Computed values

La2Lu4O9 (C2/m) by PBE → volume 14 Å³/atom
monoclinic InRbTe2 (C2/c, No. 15) by PBE → formation energy -0.7 eV/atom
orthorhombic MnCoBaOS2 (Pmm2, No. 25) by r²SCAN → density 4.35 g/cm³, cohesive energy 4.75 eV/atom
HgCoGeS4 (I-42m) by r²SCAN → formation energy -0.4 eV/atom
rhombohedral LuOCl (R-3m, No. 166) by HSE06 → volume 20 Å³/atom
monoclinic WLuTlO6 (Pc, No. 7) by HSE06 → calculated least direct gap 2.67 eV, density 9.35 g/cm³
monoclinic Ti5TlTe3 (Cm, No. 8) by PBEsol → formation energy -0.5 eV/atom
monoclinic MoWF6 (P2_1/c, No. 14) by r²SCAN → largest atomic moment 1.68 μB, magnetisation 0.00 T, lead of parallel spins over the best other order -48 meV per magnetic atom